Computed values

| compound | symmetry | system | functional | remark | result |
|---|---|---|---|---|---|
| tetragonal Sr2AgCu3P4 | P-4m2 | neutral Cu vacancy (4-fold site), simulation box of 30 atoms | r²SCAN | - | mean outward shift of the defect site's first shell of neighbours 0.141 Å; largest shift of a host atom 0.157 Å |
| WMoVSe6 | Cm | sheet, 1 layer | r²SCAN | - | magnetic moment 0.11 μB/atom |
| cubic perovskite cesium calcium hydride | - | neutral H vacancy, simulation box of 40 atoms | r²SCAN | - | computed widest gap near the Fermi level 2.619 eV; computed gap between filled and empty levels 0.791 eV |
| K2SO3 | P-3m1 | Cl substituting for O, 1 in 18 | HSE | doubtful | computed widest gap near the Fermi level 2.644 eV |
| orthorhombic ScHfGe4 | Amm2 | (110) facet, t_film = 8.0 Å | vdW-DF3-opt2 | doubtful: it includes the strain energy of another functional's geometry | surface energy 1.46 J/m2 |
| CePtSi | I41md | (100) surface, 10.2 Å film | MACE-MPA-0 (machine-learned potential) | - | surface energy 1.25 J/m2 |
| tetragonal BaCrO4 (barium chromate) | I4_1/amd | (110) facet, t_film = 11.1 Å | AM05 | - | surface energy 0.36 J/m2 |
| cubic HfNbMnCo | F-43m | neutral Hf vacancy, simulation box of 32 atoms | PBEsol+DMFT | - | largest lasting moment of a d shell in the paramagnet 0.671 μB; largest instantaneous moment of a d shell 1.888 μB |
| VCu2 | - | (101) surface slab, ~10 Å slab cut parallel to {331} of the cubic parent structure, with Au occupying the outermost Cu sites | r²SCAN | doubtful | work function 4.78 eV |
| orthorhombic Ta2CuCo3Al3 | Amm2 | - | MACE-MPA-0 (machine-learned potential) | doubtful: the cell and its end members may not have kept one structure | energy of mixing from CuCoAl and TaCoAl in the P-62m structure -7.535 meV/atom |
| tetragonal HfPd2Cu | I4/mmm | - | r²SCAN | - | density of states within about 0.2 eV of the Fermi level 0.361 states/eV per atom; mean Fermi velocity 5.621 10⁵ m/s |
| CdHgTe2 | P3m1 | (11-20) surface, 6.9 Å film | r²SCAN | - | surface energy 0.19 J/m2 |
| monoclinic MgPb3S4 | C2/m | P replacing S (site 4 of 5), 1 out of 24 | HSE | - | computed widest gap near the Fermi level 0.375 eV; computed gap between filled and empty levels 0.000 eV |
| tetragonal YIn6GaN8 | P-42m | neutral Li interstitial, 32-atom simulation cell, with respect to the elemental phases | GGA-PBEsol | - | formation energy -0.14 eV |
| CaGa4 | I4/mmm | (100) surface, 6.5 Å film | GGA-PBEsol | - | work function 4.16 eV |
| orthorhombic LaIrIn2 | Cmcm | (010) facet, t_film = 15.3 Å | BEEF-vdW | - | work function 3.31 eV |
| tetragonal Sr2Zn5Sn3 | P4mm | neutral antisite Sn on the Zn sublattice (next to 2 Sn and 2 Zn), simulation box of 30 atoms | HSEsol | - | density of states within about 0.4 eV of the Fermi level 0.208 states/eV per atom |
| CdHg2SSe2 | Cmc21 | (100) surface, 12.8 Å film | PET-OMAD-S (machine-learned potential) | - | surface energy 0.16 J/m2 |
| monoclinic NaO2Cl | C2/c | - | HSE | - | shortest distance between two atoms 1.559 Å |
| monoclinic PbZrO3 (lead zirconate) | P2_1/c | (110) facet, t_film = 8.7 Å | MACE-MPA-0 (machine-learned potential) | - | surface energy 0.71 J/m2 |
| orthorhombic ordered Cd0.875Zn0.125S | Imm2 | neutral Cd vacancy (site 3 of 4), 32-atom simulation cell, with respect to the elemental phases | HSE | doubtful: it includes the strain energy of another functional's geometry | formation energy 3.79 eV |
| rhombohedral TaS2H | R3m | - | rev-vdW-DF2 | - | elastic constant C13 9.99 GPa; elastic constant C33 45.58 GPa; elastic constant C44 13.55 GPa; Poisson's ratio (Hill average) 0.235 |
| orthorhombic Mn4GaGe | Cmcm | - | DFT-LDA | - | density of states within about 0.4 eV of the Fermi level 0.990 states/eV per atom; spin polarisation near the Fermi level -37.92 %; largest spin moment on one atom 3.684 μB |
| rhombohedral SrS2O6 (strontium dithionate) | R3 | 2D form, thickness 1 layer | rVV10 | - | ionization potential 8.15 eV |
| hexagonal RuZn2Si | P6_3/mmc | (10-10) facet, t_film = 3.4 Å | r²SCAN+SOC | - | surface energy 1.69 J/m2 |
| tetragonal Ti3AuAl2 | P4/mmm | - | vdW-DF3-opt1 | - | density of states within about 0.2 eV of the Fermi level 0.940 states/eV per atom |
| tetragonal Mg4ZrZn5 | P4/mmm | (110) facet, t_film = 9.1 Å | HSE | - | work function 3.80 eV |
| tetragonal Pd4Ag3 | I4/mmm | (001) facet, t_film = 14.0 Å | r²SCAN+D3(BJ)-ATM | - | work function 4.32 eV |
| monoclinic Zr2TaTe6 | C2/m | 2D form, thickness 1 layer | r²SCAN+D3(BJ) | - | cleavage energy 0.40 J/m2 |
| monoclinic Li5AgO4 | C2/m | - | PBEsol+U+D3(BJ) | doubtful | hole mass (harmonic mean over directions) 3.903 m_e |
| Sn3Se4 | - | 2D form | HSE | - | work function 5.29 eV |
| hexagonal Zr5Ge3N | P6_3/mcm | C replacing N, 1 out of 4 | GGA-PBEsol | - | substitution energy 2.06 eV |